Simulation summary

compound & symmetry & case & theory & remark & result \\
\hline
In-Ga-O in the amorphous phase (In:Ga at. ratio 1:1) & - & Ga atom (bonded to 4 O; 3.83 Å from the defect) at interstitial H (charge +1; as a hydroxyl; nearest metals In at 2.4 Å, Ga at 2.4 Å, Ga at 2.5 Å, In at 2.6 Å and In at 3.8 Å) & r2SCAN & such values missed their lab check; a learned potential made the glass & quadrupole coupling C_Q of ⁷¹Ga 16.8 MHz; field-gradient asymmetry η 0.68 \\
MoO$_2$F$_2$ + H$_2$O$_2$ → MoO$_2$(OOH)F + HF (gas-phase protonolysis) & - & - & transition-state theory with Eckart tunneling on CCSD(T)//ωB97X-D3(BJ) & the same calculation in ωB97M-V missed its lab check on rates; its basis overbinds saddles with such heavy atoms, so the barrier is probably too low & log10 of the rate constant in cm³ molecule⁻¹ s⁻¹ (100 °C, high-pressure limit) -17.2; log10 of the rate constant in cm³ molecule⁻¹ s⁻¹ (200 °C, high-pressure limit) -16.6; log10 of the rate constant in cm³ molecule⁻¹ s⁻¹ (300 °C, high-pressure limit) -16.2; log10 of the rate constant in cm³ molecule⁻¹ s⁻¹ (400 °C, high-pressure limit) -15.9 \\
cubic ordered Mg$_{0.75}$Cd$_{0.25}$Te & P$\bar{4}$3m & P on the Mg site, ordered phase of the alloy, optimal growth conditions for incorporation, chemical potentials of -0.01 eV (P) and -1.96 eV (Mg) relative to their elemental references & r2SCAN+rVV10 with HSE06 band edges & not checked against measurements & formation energy with Fermi level in mid gap 2.16 eV \\
alpha-germanium & - & interstitial H atom complexed with a lattice vacancy, at the measured lattice, charge -2, spin 1/2, about Cs symmetry, nucleus: Ge with 4 Ge at 2.45 to 2.46 Å, 4.27 Å from the atom with the most spin, mean of 2 alike & r2SCAN on HSE06 geometries & probably depends on the cell's size; sensitive to the k-mesh & net spin on the atom (in its Voronoi cell) 0.019 electrons \\